Within GGA-PBEsol, Cs2AgPBr6 in Fm-3m is found to have a frequency of the lowest Γ-point optical mode (negative values denote imaginary frequencies) of 34.55 cm⁻¹.

MgRuGa in Pmmm, no. 47 (under biaxial strain of +0.8% in the (100) plane) was studied in HSE06, where its frequency of the lowest Γ-point optical mode (negative values denote imaginary frequencies) equals 150.7 cm⁻¹.

TiWNiAl in F-43m, no. 216 was studied in optB88-vdW, where its frequency of the lowest Γ-point optical mode (negative values denote imaginary frequencies) equals 153.6 cm⁻¹.

Ga3In2P4Sb in Cm, no. 8 (in the Ga3In2As4Sb lattice) was studied in SevenNet-0 (machine-learned potential), where its frequency of the lowest Γ-point optical mode (negative values denote imaginary frequencies) equals 59.32 cm⁻¹.

K2SnBrI3 in Immm, no. 71 was studied in PET-OMat-S (machine-learned potential), where its frequency of the lowest Γ-point optical mode (negative values denote imaginary frequencies) equals -48.59 cm⁻¹.

Within r²SCAN, Hg4ZnS4Se in R3m is found to have a frequency of the lowest Γ-point optical mode (negative values denote imaginary frequencies) of 18.54 cm⁻¹.

Within HISS, GeS2 in I-42d is found to have a frequency of the lowest Γ-point optical mode (negative values denote imaginary frequencies) of 103.4 cm⁻¹.

GaSe in C2/m, no. 12 was studied in PET-MAD-S 1.6+D3(BJ) (machine-learned potential), where its frequency of the lowest Γ-point optical mode (negative values denote imaginary frequencies) equals 53.96 cm⁻¹.

Within r²SCAN, InGa3P3Sb in P3m1, no. 156 (at 3 gigapascals) is found to have a frequency of the lowest Γ-point optical mode (negative values denote imaginary frequencies) of 42.10 cm⁻¹.

Within GGA-PBEsol, Zr2ZnSi2 in C2/c, no. 15 is found to have a frequency of the lowest Γ-point optical mode (negative values denote imaginary frequencies) of 117.7 cm⁻¹.

Within r²SCAN, Y3AsTe2 in P-3m1, no. 164 is found to have a frequency of the lowest Γ-point optical mode (negative values denote imaginary frequencies) of 81.58 cm⁻¹.

Within SevenNet-l3i5 (machine-learned potential), Sn6S5Se in C2/m, no. 12 (in the Pb6S5Se lattice) is found to have a frequency of the lowest Γ-point optical mode (negative values denote imaginary frequencies) of -96.14 cm⁻¹.

CuSnCl6 in R-3 was studied in r²SCAN, where its frequency of the lowest Γ-point optical mode (negative values denote imaginary frequencies) equals -510.6 cm⁻¹.

ordered AlP0.625Sb0.375 in Pm, no. 6 was studied in PET-OMAD-S (machine-learned potential), where its frequency of the lowest Γ-point optical mode (negative values denote imaginary frequencies) equals 45.55 cm⁻¹.

Within r²SCAN, Ca2Cu2AsSb in P-6m2, no. 187 (under biaxial strain of +2.4% in the (10-10) plane) (remark: doubtful) is found to have a frequency of the lowest Γ-point optical mode (negative values denote imaginary frequencies) of 64.84 cm⁻¹.

Within PET-OMat-S (machine-learned potential), NiPt2Au9 in C2/m, no. 12 (under biaxial strain of -1.5% in the (001) plane) is found to have a frequency of the lowest Γ-point optical mode (negative values denote imaginary frequencies) of 26.47 cm⁻¹.

CaScAu2Ga2 in P-3m1, no. 164 (in the SrScAu2Ga2 lattice) was studied in GGA-PBEsol, where its frequency of the lowest Γ-point optical mode (negative values denote imaginary frequencies) equals 59.49 cm⁻¹.

Within GGA-PBEsol, ordered Mg0.5Cd1.5Pd in P6/mmm, no. 191 is found to have a frequency of the lowest Γ-point optical mode (negative values denote imaginary frequencies) of -47.45 cm⁻¹.

BaIrRhO6 in P312, no. 149 was studied in r²SCAN, where its frequency of the lowest Γ-point optical mode (negative values denote imaginary frequencies) equals 84.88 cm⁻¹.

Within r²SCAN, Ca2IrRhN2 in Pmmm, no. 47 (in the Sr2IrRhN2 lattice) is found to have a frequency of the lowest Γ-point optical mode (negative values denote imaginary frequencies) of 55.49 cm⁻¹.

BaSrS2O6 in R-3 (on the lattice of BaSrSe2O6) was studied in r²SCAN, where its frequency of the lowest Γ-point optical mode (negative values denote imaginary frequencies) equals 54.83 cm⁻¹, its orientationally averaged electronic relative permittivity εr,∞ equals 2.737, its polarization-averaged long-wavelength refractive index equals 1.654 and its birefringence Δn (ne − no) equals -0.078.

WMo2Ni in I4/mmm, no. 139 was studied in PET-OMat-S (machine-learned potential), where its frequency of the lowest Γ-point optical mode (negative values denote imaginary frequencies) equals 136.2 cm⁻¹.

Within SevenNet-0 (machine-learned potential), Ba2PtAgN in P4/mmm, no. 123 is found to have a frequency of the lowest Γ-point optical mode (negative values denote imaginary frequencies) of 44.18 cm⁻¹.

NbIrPb in F-43m, no. 216 was studied in MACE-MPA-0 (machine-learned potential), where its frequency of the lowest Γ-point optical mode (negative values denote imaginary frequencies) equals 137.3 cm⁻¹.

La6Ti3O2 in I4/mmm, no. 139 was studied in r²SCAN, where its frequency of the lowest Γ-point optical mode (negative values denote imaginary frequencies) equals 43.24 cm⁻¹.

Within GGA-PBEsol, Ni2AuIn in P4/mmm, no. 123 is found to have a frequency of the lowest Γ-point optical mode (negative values denote imaginary frequencies) of 102.0 cm⁻¹.

Within MACE-MPA-0 (machine-learned potential), IrCu3 in P63/mmc, no. 194 is found to have a frequency of the lowest Γ-point optical mode (negative values denote imaginary frequencies) of 62.57 cm⁻¹.

Within r²SCAN, Tl3BiTe4 in I4/mmm, no. 139 is found to have a frequency of the lowest Γ-point optical mode (negative values denote imaginary frequencies) of 13.63 cm⁻¹.

Within HSE06, CsSnCl3 in I4/mcm, no. 140 (in the CsSnBr3 lattice) is found to have a frequency of the lowest Γ-point optical mode (negative values denote imaginary frequencies) of -146.5 cm⁻¹.

Within GGA-PBEsol, LaLuInF7 in Amm2, no. 38 is found to have a frequency of the lowest Γ-point optical mode (negative values denote imaginary frequencies) of -62.41 cm⁻¹, an orientationally averaged electronic relative permittivity εr,∞ of 2.666 and a polarization-averaged long-wavelength refractive index of 1.633.

MgPd2Zn3 in P6/mmm was studied in GGA-PBEsol, where its frequency of the lowest Γ-point optical mode (negative values denote imaginary frequencies) equals 25.18 cm⁻¹, its basal-plane resistivity due to electron-phonon scattering at room temperature equals 13.86 micro-ohm cm, its c-axis electron-phonon resistivity at room temperature equals 5.671 micro-ohm cm, its dimensionless electron–phonon coupling λel-ph equals 0.362 and its average distance an electron travels between collisions at room temperature equals 12.98 nm.

Within rVV10, HgSnSe in Cmme, no. 67 (under biaxial strain of +2% in the (001) plane) is found to have a frequency of the lowest Γ-point optical mode (negative values denote imaginary frequencies) of -60.69 cm⁻¹.